First-principles data

molybdenum [Im$\bar{3}$m], under [110] uniaxial compressive stress by r2SCAN meta-GGA → ε$_{trans}$ (⊥ load, ⊥ [001]) at ε$_{axial}$ = −0.8% 0.4 %, ε$_{trans}$ (⊥ load, ⊥ [001]) at ε$_{axial}$ = −2% 0.9 %, ε$_{trans}$ (⊥ load, ⊥ [001]) at ε$_{axial}$ = −4% 1.8 %, ε$_{trans}$ (⊥ load, ⊥ [001]) at ε$_{axial}$ = −6% 2.7 %, ε$_{trans}$ (⊥ load, ⊥ [001]) at ε$_{axial}$ = −8% 3.7 %, ε$_{trans}$ (⊥ load, ⊥ [001]) at ε$_{axial}$ = −10% 4.5 %
aluminum(III) oxide [R$\bar{3}$c], corundum lattice, compressive loading in the [10$\bar{1}$0] direction, remaining stresses relaxed to zero by r2SCAN meta-GGA (remark: past the first instability in r2SCAN) → ε$_{trans}$ along [$\bar{1}$2$\bar{1}$0] at ε$_{axial}$ = −20% 4.9 %, ε$_{trans}$ along [$\bar{1}$2$\bar{1}$0] at ε$_{axial}$ = −22% 5.3 %, ε$_{trans}$ along [$\bar{1}$2$\bar{1}$0] at ε$_{axial}$ = −24% 5.9 %, ε$_{trans}$ along [$\bar{1}$2$\bar{1}$0] at ε$_{axial}$ = −25% 6.2 %, ε$_{trans}$ along [$\bar{1}$2$\bar{1}$0] at ε$_{axial}$ = −25.5% 6.7 %
lithium metaniobate [R3c], LiNbO$_3$ structure, under uniaxial compressive stress along [10$\bar{1}$0] by r2SCAN meta-GGA → ε$_{trans}$ (⊥ load, ⊥ [$\bar{1}$2$\bar{1}$0]) at ε$_{axial}$ = −12% 3.8 %, ε$_{trans}$ (⊥ load, ⊥ [$\bar{1}$2$\bar{1}$0]) at ε$_{axial}$ = −14% 4.6 %, ε$_{trans}$ (⊥ load, ⊥ [$\bar{1}$2$\bar{1}$0]) at ε$_{axial}$ = −16% 5.4 %
titanium(III) nitride [Fm$\bar{3}$m], tensile loading in the [211] direction, uniaxial stress state by r2SCAN meta-GGA → ε$_{trans}$ (⊥ load, ⊥ [01$\bar{1}$]) at ε$_{axial}$ = +1% -0.3 %, ε$_{trans}$ (⊥ load, ⊥ [01$\bar{1}$]) at ε$_{axial}$ = +2.5% -0.6 %, ε$_{trans}$ (⊥ load, ⊥ [01$\bar{1}$]) at ε$_{axial}$ = +5% -1.3 %, ε$_{trans}$ (⊥ load, ⊥ [01$\bar{1}$]) at ε$_{axial}$ = +7.5% -1.8 %, ε$_{trans}$ (⊥ load, ⊥ [01$\bar{1}$]) at ε$_{axial}$ = +10% -2.3 %, ε$_{trans}$ (⊥ load, ⊥ [01$\bar{1}$]) at ε$_{axial}$ = +12.5% -2.7 %
nickel monoaluminide [Pm$\bar{3}$m], tensile loading in the [110] direction, uniaxial stress state by r2SCAN meta-GGA → lateral strain ε$_{lat}$ parallel to [001] at 1% axial extension -0.7 %, lateral strain ε$_{lat}$ parallel to [001] at 2.5% axial extension -1.6 %, lateral strain ε$_{lat}$ parallel to [001] at 5% axial extension -2.9 %, lateral strain ε$_{lat}$ parallel to [001] at 7.5% axial extension -4.0 %
copper [Fm$\bar{3}$m], tensile loading in the [100] direction, uniaxial stress state by r2SCAN meta-GGA (remark: past the first instability in r2SCAN) → lateral strain ε$_{lat}$ parallel to [010] at 35% axial extension -6.2 %, lateral strain ε$_{lat}$ parallel to [010] at 37.5% axial extension -6.4 %, lateral strain ε$_{lat}$ parallel to [010] at 40% axial extension -6.5 %, lateral strain ε$_{lat}$ parallel to [010] at 42.5% axial extension -6.6 %, lateral strain ε$_{lat}$ parallel to [010] at 45% axial extension -6.7 %
Si3N4 [P63/m], β-Si3N4-type structure, in compression along [2-1-10], other stresses relaxed by r2SCAN meta-GGA (remark: the structure may change to another form before the highest stress; past the peak, where the crystal may have given way) → ε$_{trans}$ along [0001] at ε$_{axial}$ = −26% 20.0 %
indium monophosphide [F$\bar{4}$3m], relaxed [100] tensile loading at a fixed hydrostatic pressure of 4 GPa, with the pressurized crystal as the stress and strain reference by r2SCAN meta-GGA (remark: past the first instability in r2SCAN) → lateral strain ε$_{lat}$ parallel to [010] at 27.5% axial extension -7.4 %, lateral strain ε$_{lat}$ parallel to [010] at 30% axial extension -8.1 %, lateral strain ε$_{lat}$ parallel to [010] at 32.5% axial extension -8.8 %, lateral strain ε$_{lat}$ parallel to [010] at 35% axial extension -9.8 %, lateral strain ε$_{lat}$ parallel to [010] at 37.5% axial extension -11.2 %
In [I4/mmm], body-centred tetragonal structure, in tension along [100], other stresses relaxed by r2SCAN meta-GGA (remark: in r2SCAN the structure is unstable, or nearly so, even before it's strained; past the peak, where the crystal may have given way) → lateral strain ε$_{lat}$ parallel to [010] at 2.8% axial extension 1.3 %
elemental silicon [Fd$\bar{3}$m], periodically ordered alloy containing 1 Ga_Si per 16 Si lattice sites, neutral Si$_{15}$Ga supercell, space group F$\bar{4}$3m, uniaxial tension along [111], all other stress components relaxed by r2SCAN meta-GGA → ε$_{trans}$ (⊥ load, ⊥ [1$\bar{1}$0]) at ε$_{axial}$ = +1% -0.3 %, ε$_{trans}$ (⊥ load, ⊥ [1$\bar{1}$0]) at ε$_{axial}$ = +2.5% -0.6 %, ε$_{trans}$ (⊥ load, ⊥ [1$\bar{1}$0]) at ε$_{axial}$ = +5% -1.1 %, ε$_{trans}$ (⊥ load, ⊥ [1$\bar{1}$0]) at ε$_{axial}$ = +7.5% -1.5 %, ε$_{trans}$ (⊥ load, ⊥ [1$\bar{1}$0]) at ε$_{axial}$ = +10% -1.7 %, ε$_{trans}$ (⊥ load, ⊥ [1$\bar{1}$0]) at ε$_{axial}$ = +12.5% -1.9 %
tantalum(III) nitride [P$\bar{6}$m2], WC structure, uniaxial tensile stress along [2$\bar{1}$$\bar{1}$0] superimposed on a constant 8 GPa hydrostatic pressure, stress and strain measured from the pressurized state by r2SCAN meta-GGA → lateral strain ε$_{lat}$ parallel to [0001] at 1% axial extension -0.1 %, lateral strain ε$_{lat}$ parallel to [0001] at 2.5% axial extension -0.3 %, lateral strain ε$_{lat}$ parallel to [0001] at 5% axial extension -0.7 %, lateral strain ε$_{lat}$ parallel to [0001] at 7.5% axial extension -0.9 %, lateral strain ε$_{lat}$ parallel to [0001] at 10% axial extension -1.2 %, lateral strain ε$_{lat}$ parallel to [0001] at 12.5% axial extension -1.5 %
aluminium [Fm$\bar{3}$m], under [111] uniaxial compressive stress by r2SCAN meta-GGA (remark: past the first instability in r2SCAN) → ε$_{trans}$ (⊥ load, ⊥ [1$\bar{1}$0]) at ε$_{axial}$ = −14% 7.6 %, ε$_{trans}$ (⊥ load, ⊥ [1$\bar{1}$0]) at ε$_{axial}$ = −15% 8.8 %, ε$_{trans}$ (⊥ load, ⊥ [1$\bar{1}$0]) at ε$_{axial}$ = −16% 10.2 %
elemental tantalum [Im$\bar{3}$m], under [111] uniaxial compressive stress by r2SCAN meta-GGA (remark: past the first instability in r2SCAN) → ε$_{trans}$ along [1$\bar{1}$0] at ε$_{axial}$ = −22% 8.2 %, ε$_{trans}$ along [1$\bar{1}$0] at ε$_{axial}$ = −24% 8.9 %, ε$_{trans}$ along [1$\bar{1}$0] at ε$_{axial}$ = −26% 9.5 %, ε$_{trans}$ along [1$\bar{1}$0] at ε$_{axial}$ = −28% 10.2 %, ε$_{trans}$ along [1$\bar{1}$0] at ε$_{axial}$ = −30% 10.9 %
cobalt disilicide [Fm$\bar{3}$m], fluorite lattice, pulled along [221], free to deform laterally and in shear by r2SCAN meta-GGA → ε$_{trans}$ (⊥ load, ⊥ [1$\bar{1}$0]) at ε$_{axial}$ = +12.5% -4.4 %
wolfram [Im$\bar{3}$m], tensile loading in the [210] direction, uniaxial stress state by r2SCAN meta-GGA → ε$_{trans}$ (⊥ load, ⊥ [001]) at ε$_{axial}$ = +15% -4.9 %
iridium [Fm$\bar{3}$m], under [110] uniaxial compressive stress by r2SCAN meta-GGA (remark: past the first instability in r2SCAN) → ε$_{trans}$ along [001] at ε$_{axial}$ = −12% 5.4 %, ε$_{trans}$ along [001] at ε$_{axial}$ = −14% 7.1 %, ε$_{trans}$ along [001] at ε$_{axial}$ = −16% 9.8 %, ε$_{trans}$ along [001] at ε$_{axial}$ = −17.4% 13.4 %, ε$_{trans}$ along [001] at ε$_{axial}$ = −18% 15.2 %, ε$_{trans}$ along [001] at ε$_{axial}$ = −18.5% 18.3 %